Compound & Symmetry & Method & Density of states within about 0.4 eV of the Fermi level [states/eV per atom] \\
\hline
Al$_{4}$Cu$_{2}$Ni & I4/mmm & GGA-PBEsol & 0.251 \\